Within B2GP-PLYP-D3(BJ)//ωB97X-D3(BJ), the gas-phase dissociative ionization e⁻ + IrCp(vtms)(CO) → IrCp(vtms) + CO⁺ + 2 e⁻ (vtms: vinyltrimethylsilane) (remark: not checked against measurements) is found to have a minimum energy thermochemically required for the reaction at 0 K of 16.42 eV. the gas-phase reaction Pt(CH3)2(CO)2 + N2H4 → Pt(NH2NH)(CH3)(CO)2 + CH4 was studied in r²SCAN-D4//ωB97X-D3(BJ) (remark: the same calculation in ωB97M-V missed its lab check on transition metals' reaction enthalpies), where its reaction enthalpy ΔH_r (298 K) equals -36.0 kJ mol⁻¹. Within HSE06 on r²SCAN geometries, a Zn atom (neighbours O at 2.03, 2.03, 2.05, 2.06 and 2.11 Å; nearest metal Ga at 2.77 Å; 2.63 Å from the defect) at interstitial H (charge +1; as a hydroxyl; nearest metals Ga at 2.4 Å, Zn at 2.5 Å, Zn at 2.6 Å, Ga at 2.7 Å and Ga at 3.0 Å) in a-GaZnO (Ga:Zn = 2:1) (remark: such values missed their lab check; a learned potential made the glass; includes a lasting rearrangement of the glass) is found to have a nuclear quadrupole coupling constant C_Q of ⁶⁷Zn of 21.6 MHz and a η (EFG) of 0.32. V_O + Cl near the interface of a-HfO2 on a-SiO2 (d_int = 5.5 Å (in a-HfO2, from interface #1)) was studied in TASK (remark: one site in one model; one charge is only metastable; the glass itself may hold the carrier; includes a wider rearrangement of the stack; the same calculation in HSE06 missed its lab check), where its E(+3/+1) − E_V, with E_V of amorphous HfO2 equals -0.05 eV. Within RPBE, diffusion of the Mo(Au)-V(Au) complex in Au (path: the lowest for long-range travel) is found to have an E_mig of 1.21 eV. Within DFT-HSE06, Pd(Zr) in monoclinic ZrO2 (P21/c) (charge +1, spin 1/2, about C1 symmetry, nucleus: Zr with 7 O at 2.04 to 2.30 Å, 4.78 Å from the atom with the most spin) (remark: not checked against measurements; a lower, rearranged state exists) is found to have a ⁹¹Zr nuclear quadrupole coupling constant (NQCC) of -28.2 MHz and a quadrupole asymmetry parameter of 0.48. Within optB86b-vdW on r²SCAN geometries, vacancy-assisted magnesium migration in NbSi2 (P6222) (Si-site substitutional–vacancy pair, vacancy also on the Si site) (remark: not checked against measurements) is found to have an impurity–vacancy binding energy (positive if attractive) of 0.13 eV. Within LAK on r²SCAN geometries, a Zn atom (bonded to 4 O; to 5 O without the defect; 2.19 Å from the defect) at an O vacancy holding one H (charge -1; as H on metal; the missing O was bonded to 3 In and 1 Zn; nearest metals In at 1.8 Å, In at 2.1 Å, Zn at 2.2 Å, In at 2.3 Å and Ga at 3.2 Å) in amorphous 2:1:1 indium-gallium-zinc oxide (remark: such values missed their lab check; a learned potential made the glass; it may ionize in a larger cell; metals trap two of the electrons, and in HSE06 such forms are almost never as stable as charge +1) is found to have a nuclear quadrupole coupling constant C_Q of ⁶⁷Zn of 44.4 MHz. An ordered monolayer of the phosphonic acid C8H19O3P (R-PO(OH)2 → RPO3H* + ½ H2, R = octyl) on bare CoSi2(111), ending in a Si-Co-Si trilayer (coverage 3.28 molecules nm⁻², 2 per surface cell) was studied in r²SCAN+rVV10 on rev-vdW-DF2 geometries (remark: not checked against measurements; includes a rearrangement of the surface), where its grafting energy per molecule from the vapour onto the ungrafted surface (favourable when negative) equals -2.88 eV. Within RPBE on r²SCAN geometries, amorphous Ni50Zr50 with one Ni atom replaced by In (unweighted average over sites) (remark: not checked against measurements; a learned potential made the glass; only 1 site gave a value; sites were chosen for an easy hop of the host's atom) is found to have a solute–vacancy binding energy for an adjacent Ni vacancy (positive = attraction) of 0.19 eV and an energy barrier for hopping into an adjacent Ni vacancy of 0.32 eV. Within optB88-vdW//rev-vdW-DF2, the elementary step Mo(cyclo[CCHCHCHCHCH])(C6H6)* → Mo(C6H6)* + cyclo[CCHCHCHCHCH]* over Mo5Si3(110) with Si termination (remark: this method puts whole depositions too far uphill) is found to have a reaction energy at infinite separation of the adsorbed species of -0.58 eV. Within rev-vdW-DF2, the band of the Si-O stretch of O bonded to Hf and Si (mixed with the Hf-O stretch of O bonded to Hf and Si; one mode per cell) at the reacting site after the step O-Hf(C5H5)(NMe2)2* → O-HfH(C5H5)(NMe2)* + MeN=CH2 (earlier: HfCp(NMe2)3 binds at O-H and loses NMe2 as HNMe2) on α-cristobalite SiO2(101) with 4.9 single silanols per nm² (1.6 nm² cell) (remark: the product may have lower forms) is found to have a bond length averaged over the stretching bonds of 1.619 angstrom. The etch step *RuO2 + *Cl → RuO2Cl(g) (the Ru is an adatom, and takes Cl from the terrace) on Ru(10-10) with 1.1 Cl per nm² on its terrace (0.92 nm² cell) was studied in r²SCAN+rVV10 (remark: not checked against measurements; r2SCAN+rVV10's magnetism here may be an artefact; the open-shell product is less sure), where its max_(i<j) (E_j − E_i) along the reaction path, including desorption equals 7.20 eV. A top Al atom (originally bonded to 3 N and 3 F) carrying 1 C2H5 (the surface has 1 F fewer) on AlN(0001) with three F for every four top Al atoms (cell area 1.33 nm²) was studied in r²SCAN+rVV10 (remark: the polar slab has an unscreened field), where its Bader charge q of the aluminum atom equals 2.45 e, its summed ligand Bader charge equals -0.73 e, its Al atom outward displacement equals -0.02 angstrom, its bond length from the Al atom to its nearest bonded surface atom equals 1.93 angstrom and its residual coordination number of the Al atom to the surface equals 3. Si3H8* → SiH3SiH2* + SiH3* on CO-precovered (3.4 nm⁻²) Co/Si-terminated CoSi(100) (A = 1.17 nm²) was studied in r²SCAN+rVV10//rev-vdW-DF2 (remark: not checked against measurements; it may split as it lands; the slab's lower magnetic state isn't used), where its reaction energy at infinite separation of the adsorbed species equals -1.81 eV. Within DFT-r2SCAN, RhSi (P213) (B20 structure, uniaxial tension along [100]) is found to have a true axial stress σ_t under 1% tensile strain of 2.16 GPa, a true axial stress σ_t under 2.5% tensile strain of 4.93 GPa, a true axial stress σ_t under 3.8% tensile strain of 6.68 GPa, a true axial stress σ_t under 4.4% tensile strain of 7.23 GPa, a true axial stress σ_t under 5% tensile strain of 7.65 GPa and a true axial stress σ_t under 5.4% tensile strain of 7.69 GPa.